r²SCAN+rVV10 predicts that rhombohedral ScSbCl6 (R3, No. 146) has an average volume per atom of 27 Å³ per atom.